First-principles data

formula; space group; case; functional; remark; result
H2 adsorbed on the (211) face of iridium already covered with 2.2 cyclopentadienyl ligands per square nanometer; -; surface cell area 1.82 nm²; rev-vdW-DF2; it may split as it lands; length of the H–H bond in the adsorbed state 0.76 Å
bilayer of GaSe-type GaInTe2 (Te-In-Ga-Te from the bottom) on GaSe-type GaInTe2 (Te-Ga-In-Te from the bottom) with its upper layer shifted 1/6 of the cell's long diagonal from AbbA AccA stacking; -; sites lettered from the bottom, anions in capitals, AbbA BaaB is at 1/3; r²SCAN+rVV10; not checked against measurements; "relative stacking energy (reference: AbbA BaaB) 55.34 meV per unit cell; interlayer distance between facing atomic planes 3.897 Å"
defect complex of an oxygen vacancy and an added hydrogen atom near the a-ZrO2/a-Al2O3 heterointerface; -; at a depth of 0.6 Å in amorphous ZrO2 from interface 1; DFT-HSE06; "one site in one model; a lower structure may be missing; the passivant doesn't stay bonded at the defect; includes a wider rearrangement of the stack; its depth differs with its charge; not checked against measurements"; hydrogen binding energy (positive when bound, relative to the free atom) for a charge-conserving reaction at q = +2 1.14 eV
Al4Sb3As; P-43m; Bi on Al's site, an ordered alloy; DD-RSH-CAM; "spin-orbit coupling matters here, and is left out; a charge may not be stable"; "charge-state transition level (+/2+) referenced to the VBM 0.20 eV; charge-state transition level (+/2+) under the CBM 1.27 eV"